formula  system  functional  remark  surface energy (mean of both faces, relative to the crystal and free NH3 and H2O at 0 K) [J/m²]  energy relative to the bulk monoclinic (P21/c) phase and free NH3 and H2O at 0 K [meV per cation]  energy of the crystal that it was cut from relative to the bulk monoclinic (P21/c) phase [meV per cation]  energy change from the bare film (per O replaced by NH, taking up NH3 and giving off H2O, negative if favorable) [eV]
slab model of the orthorhombic Pca21 HfO2 (110) surface (free-standing, 8 cation layers)  polarization along c, NH substituted for O on both surfaces, 3 per surface per 36 Å² cell  one-shot HSE06 on r2SCAN+rVV10 orbitals and geometries  not checked against measurements  2.94  910.1  71.9  0.966